When TiFeAl (Cmcm, orthorhombic) (double counting: fixed, bands: pbesol, kelvin: 600) is calculated with PBEsol+DMFT at 600 K with a fixed double counting, paramagnetic, the energy gap from paramagnetic DMFT is 0.0 eV, the effective mass enhancement from dynamical mean-field theory is 1.77, the Sommerfeld constant per formula unit calculated within DMFT is 21.2 mJ/(mol K²), the largest long-lived local moment along one axis in paramagnetic DMFT is 0.76 μB and the maximum instantaneous local moment along a single axis (DMFT) is 1.90 μB.
We ran r²SCAN on TlTe2 (R-3m) and found that its rigidity modulus is 7 GPa and its E is 18 GPa.
When tetragonal MgF2 is calculated with r2SCAN+U, the ρ is 3.18 g/cm^3. In experiments on it, the density is 3.15 g/cm³ (sellaite, 298 K).
We ran r2SCAN with spin-orbit coupling, self-consistent on Co3Ni (P63/mmc, hexagonal) and found that its self-consistent r2SCAN magnetocrystalline anisotropy constant K is -0.26 MJ/m³ and its MAE per magnetic atom (r2SCAN, self-consistent) is -0.017 meV.
When KTiS2(10-11) (R-3m, rhombohedral) is calculated with r²SCAN, the specific surface energy is 0.3 J m⁻².
When La3MoS6 (Pnnm) is calculated with r2SCAN+rVV10, the magnetic moment is 0.0 μB per atom.
We ran r2SCAN+rVV10 on Pt3P4 (P-1, triclinic) and found that its ρ is 10.70 g/cm^3, its decomposition energy (negative if stable) is 69 meV per atom, its E_coh per atom is 5.29 eV/atom and its Fermi-level density of states is 0.17 per eV per atom.
We ran r2SCAN+rVV10 on Ti2TaS5 (P63/mmc, hexagonal) (remark: the magnetic order is undecided) and found that its maximum local moment m_max is 0.56 μB, its magnetic polarization J is 0.13 T, its magnitude of the spin polarisation P at the Fermi energy is 26 % and its lowest energy among non-FM spin configurations, referenced to FM is 0.0 meV per magnetic atom.
When Cu2ZnSiO4 (I-42m, tetragonal) is calculated with HSE06, the computed min. direct gap is 1.39 eV.
When LaMn2SiC (Cmcm) is calculated with r²SCAN, the formation enthalpy is -0.4 eV/atom.
When Li2MoTe3 (C2/m, monoclinic) is calculated with r²SCAN, the computed VBM–CBM gap is 0.0 eV.
We ran G₀W₀@HSE06 with spin-orbit coupling on NaCdInSb2 (P2/m, monoclinic) (start: HSE06) and found that its classification margin from one-shot GW is 0.49 eV, its E_inv (G0W0, negative for inverted bands) is 0.49 eV and its lasting inversion energy from one-shot GW is 0.49 eV.
When Hf3V8Mn (P-4m2, tetragonal) (double counting: fixed, bands: r2scan, kelvin: 600) is calculated with r2SCAN+DMFT at 600 K with a fixed double counting, paramagnetic, the energy gap from paramagnetic DMFT is 0.0 eV, the effective mass enhancement from dynamical mean-field theory is 1.30, the long-time μ_loc (DMFT) is 1.44 μB and the instantaneous on-site magnetic moment m_inst (DMFT) is 2.65 μB.
When Mn2GeTaSe6 (P312, trigonal) is calculated with r2SCAN+rVV10, the ρ is 5.50 g/cm^3, the decomposition energy (negative if stable) is 87 meV per atom, the E_coh per atom is 4.21 eV/atom and the Fermi-level density of states is 0.14 per eV per atom.
We ran r2SCAN+rVV10 on BiIn3Te6 (R-3m, rhombohedral) and found that its computed VBM–CBM gap is 0.0 eV.
When SrNbVO6 (Pna21, orthorhombic) is calculated with r²SCAN, the computed VBM–CBM gap is 3.4 eV.